Simulation summary

[harmonic transition-state theory on RPBE//rev-vdW-DF2] the reaction MoCl4* → MoCl3* + Cl* on Mo(110) precovered with 10.7 NH per nm², 1.12 nm² cell (remark: may be too fast, as any rise to the separated fragments isn't counted): log10 γ (reaction probability per gas-phase collision with the surface, no blocking by the layer, 300 °C) = -0.4
[harmonic transition-state theory on RPBE//rev-vdW-DF2] bond-breaking step HCOOH* → COOH* + hydrogen adatom on ruthenium (0001) with a preadsorbed CH2CHCHCH2 density of 2.0 nm⁻², surface cell area 1.02 nm² (remark: any barrier to entering the layer is left out): log10 γ (reaction probability per gas-phase collision with the surface, no blocking by the layer, 300 °C) = -8.4